First-principles data

According to PET-MAD-S 1.6+D3(BJ) (machine-learned potential), Fr2Cs2CuBr3 (space group Cmmm) has an average volume per atom of 47.3 Å3/atom.
At the PET-OMat-S (machine-learned potential) level, VW2NbSi8 (space group P4/mmm, No. 123) shows an average volume per atom of 13.8 Å3/atom.
At the DFT (r2SCAN) level, YBiO3 (space group R3c) shows an average ε_∞ of 4.873, a zero-frequency electronic refractive index (directional average) of 2.208 and a birefringence (n_e − n_o) of -0.035.
According to HISS+SOC, CaGeSeO6 (space group P312, No. 149) has a calculated bandgap of 6.44 eV.
According to DFT (PBEsol), RaPbWO6 (space group P312, No. 149) (remark: without LO-TO splitting) has a highest optical phonon frequency at Γ of 748 cm⁻¹.
At the DFT (PBEsol) level, Pb2AlNbO6 (space group I4/m) shows a softest optical mode frequency at q = 0 (negative if unstable) of 24.00 cm⁻¹, an average ε_∞ of 6.862, a zero-frequency electronic refractive index (directional average) of 2.619 and a birefringence (n_e − n_o) of 0.000.
According to DFT (r2SCAN), Sr2Ag3AuAl6 (space group P-6m2, No. 187) has an average DOS within approximately ±0.4 eV of the Fermi level of 0.274 states/eV per atom, an ω_max(Γ) of the simulation cell of 362.1 cm⁻¹ and a SrAg2Al3–SrAu2Al3 mixing energy (P6/mmm endmembers as reference) of -1.18 meV atom⁻¹.
At the DFT (r2SCAN) level, epsilon-Cu3Sn (space group Pmmn, No. 59) (+1.6% biaxial strain parallel to (001)) shows a softest optical mode frequency at q = 0 (negative if unstable) of 92.04 cm⁻¹.
At the hybrid DFT (HSE06) level, AgCuGa2O4 (space group P-6m2, No. 187) (P = 4.5 GPa) shows an average volume per atom of 11.2 Å3/atom.
According to DFT (PBEsol), half-Heusler VFeSb (-2.4% (001) biaxial strain, out-of-plane dimension fixed) has a ΔE vs. the undeformed cell of 25.78 meV atom⁻¹ and an average in-plane stress (tensile positive) of -11.63 GPa.
According to DFT (PBEsol), Y3Mg2In (space group P4/mmm) has a formation enthalpy of -0.27 eV per atom.
According to DFT (PBEsol), Ca4AsP11 (space group P1) (-2% biaxial strain in the (100) plane) has an average volume per atom of 20.5 Å3/atom.
At the MS0 level, SnGe (space group P-6m2) shows an average DOS within approximately ±0.2 eV of the Fermi level of 0.032 states/eV per atom.
At the DFT (r2SCAN) level, CsPS2 (space group R-3m, No. 166) shows an average volume per atom of 24.2 Å3/atom.
According to DFT (PBEsol), Ti2TaWN4 (space group I4/mmm, No. 139) has a stiffness matrix element C33 of 767.3 GPa, a stiffness matrix element C44 of 101.3 GPa, a VRH Poisson's ratio of 0.297, a speed of sound (longitudinal, polycrystalline) of 7.105 km s⁻¹, a transverse sound velocity v_t of the polycrystalline aggregate of 3.819 km s⁻¹ and a Debye temperature from elastic constants of 593.8 K.
At the WC level, SrMgZn2 (space group Amm2, No. 38) shows an average DOS within approximately ±0.2 eV of the Fermi level of 0.507 states/eV per atom and a mean Fermi velocity ⟨v_F⟩ of 5.897 10⁵ m/s.